Calculated properties

Within HSE06 hybrid DFT, a (110)-oriented surface of monoclinic ordered PbS<sub>0.6</sub>Se<sub>0.4</sub> (C2/m) (8.0 Å thick film) is found to have a computed band gap E<sub>g</sub> of 1.56 eV. Within r²SCAN+rVV10, Nb3Ni5Sb5 (P1) is found to have a computed widest gap in the density of states around E<sub>F</sub> of 0.538 eV and a computed HOMO-LUMO gap of 0.538 eV. A (001)-oriented surface of monoclinic Co<sub>2</sub>PtNi<sub>8</sub> (C2/m) (10.7 Å thick film) was studied in HISS, where its computed band gap E<sub>g</sub> equals 0.00 eV. Within DD-RSH-CAM, chalcopyrite-type ZnSiP<sub>2</sub> is found to have a computed widest gap in the density of states around E<sub>F</sub> of 2.022 eV and a computed HOMO-LUMO gap of 2.022 eV. As measured, it has a band gap of 2.1 eV (chalcopyrite). Within HSE12s, a (110)-oriented surface of orthorhombic Rb<sub>2</sub>Co<sub>2</sub>NiS<sub>4</sub> (Fmmm) (4.9 Å thick film) is found to have a net magnetic moment μ of 0.44 Bohr magnetons per atom. Within r2SCAN meta-GGA, a neutral native Y interstitial (Y<sub>i</sub>) in monoclinic Y<sub>2</sub>CuSe (P2<sub>1</sub>/m) (32-atom simulation cell, with respect to the elemental phases) is found to have an E<sub>form</sub> of 3.74 eV. A (0001) film of Ge3N4 (about 8 Å thick) was studied in BLYP, where its VBM depth below vacuum equals 5.80 eV. Sb on the S site (Sb<sub>S</sub>) in tetragonal ordered Mg<sub>0.5</sub>Zn<sub>0.5</sub>S (P-4m2) (1-in-16 replacement) was studied in DFT-LDA, where its total spin moment m<sub>s</sub> of the cell equals 1 Bohr magnetons and its largest single-site spin moment (m<sub>max</sub>) equals 0.676 Bohr magnetons. A neutral B interstitial in Ba2Pd6BSb (C2/m) (30-atom cell, from the pure elements) was studied in BEEF-vdW (remark: doubtful: it includes the strain energy of another functional's geometry), where its E<sub>form</sub> equals 1.19 eV. Within DFT (PBEsol), a (010)-oriented surface of monoclinic ThZrTiO<sub>6</sub> (Cm) (5.8 Å thick film) is found to have an electron affinity (EA) of 2.83 eV. Within SevenNet-l3i5 (machine-learned potential), a (001)-oriented surface of orthorhombic Zr<sub>2</sub>Ag<sub>4</sub>Zn<sub>3</sub> (Fmmm) (13.4 Å thick film) is found to have a γ<sub>surf</sub> of 0.83 J/m2. tetragonal PtCd<sub>4</sub> (I4/m) was studied in WC, where its electronic DOS in a window of about ±0.4 eV centered on the Fermi energy equals 0.260 states/eV per atom. C on the B site (C<sub>B</sub>) in tetragonal Ta<sub>2</sub>FeB<sub>2</sub> (P4/mbm) (1-in-12 replacement) was studied in HSE06 hybrid DFT, where its electronic DOS in a window of about ±0.4 eV centered on the Fermi energy equals 0.213 states/eV per atom, its DOS spin polarization near E<sub>F</sub> equals -5.96 %, its total spin moment m<sub>s</sub> of the cell equals 13.65 Bohr magnetons and its largest single-site spin moment (m<sub>max</sub>) equals 2.690 Bohr magnetons. The (101) surface of CaSc4Ni5 (P4/mmm) (12.4 Å film) was studied in HSE06 hybrid DFT, where its computed band gap E<sub>g</sub> equals 0.00 eV. Within HSE06 hybrid DFT, Zn2WCu12 (C2/m) is found to have a net magnetic moment μ of 0.12 Bohr magnetons per atom. Mg2Rh5NiB2 (P4/mbm) was studied in r2SCAN meta-GGA, where its cell length a equals 9.283 Å and its c-axis length equals 2.888 Å.